First-principles data

Q: What does PBEsol give for a Sb_Zr center in tetragonal zirconia (ZrO2) (P4_2/nmc) (on 1 of 8 sublattice sites) (remark: doubtful: it includes the strain energy of another functional's geometry)?
A: The substitution energy is 7.39 eV.

Task: estimate the PET-OMat-S+D3(BJ) (machine-learned potential) result for a V_Te^0 center in tetragonal Zn2TeSe (P-4m2) (32-atom simulation cell, with respect to the elemental phases).
Answer: defect formation energy 2.88 eV

Q: What does vdW-DF-C09 give for monoclinic Si3GeC2 (C2) (remark: doubtful: it includes the strain energy of another functional's geometry)?
A: The energy of mixing from SiGe and SiC in the Imm2 structure is 79.17 meV/atom.

Q: What does vdW-DF-C09 give for a (010)-oriented orthorhombic Ti2SiGe surface (Cmmm) (slab thickness = 8.6 Å)?
A: The calculated band gap is 0.00 eV.

Task: estimate the LDA result for a (010)-oriented monoclinic In2Al2N3As surface (Cm) (slab thickness = 8.8 Å).
Answer: electron affinity 4.63 eV

Task: estimate the r²SCAN result for a Sb_Nb center in rhombohedral Hf2Ti2NbN5 (R3m) (on 1 of 4 sublattice sites).
Answer: substitution energy 6.34 eV

Q: What does PBE+D2 give for a free-standing 2D crystal of FeOCl-type zirconium nitride bromide (2-layer stack)?
A: The ionization energy is 6.40 eV.

Task: estimate the LDA result for tetragonal Ba4ZrTiSn2O12 (I4/mmm).
Answer: calculated band gap 2.07 eV

Q: What does r²SCAN give for rhombohedral ZrBe5 (R32)?
A: The volume is 11.7 Å³/atom.

Task: estimate the PBE result for a free-standing 2D crystal of Sn3GeS2Se6 (remark: doubtful).
Answer: ionization energy 5.87 eV

Q: What does SevenNet-0 (machine-learned potential) give for rhombohedral Ga3BiO7 (R3m)?
A: The volume is 13.0 Å³/atom.

Q: What does PBEsol give for a Cl_I^0 center in rhombohedral cesium dichloroiodide (CsICl2) (R-3m) (periodic cell with 32 atoms)?
A: The calculated widest gap near the Fermi level is 1.766 eV and the calculated gap between filled and empty levels is 1.766 eV.

Q: What does GFN1-xTB (tight binding) give for monoclinic HfZrTi2S8 (P2)?
A: The shear modulus (Hill average) is 38.40 GPa, the Young's modulus (Hill average) is 98.14 GPa and the highest zone-centre vibration of the computed cell is 371.3 cm⁻¹.

Task: estimate the RPBE result for the (110) surface of β-Sn (I41/amd) (6.2 Å film).
Answer: work function 3.96 eV
In experiments on Sn (A5, I41/amd), the work function is 4.31 eV (photoelectric).

Task: estimate the PBE+D3 result for monoclinic NaInSi2O6 (C2/c) (remark: doubtful: it includes the strain energy of another functional's geometry).
Answer: energy of formation -2.47 eV/atom

Q: What does PBE give for CuAl6 (C2/m)?
A: The volume is 15.7 Å³/atom.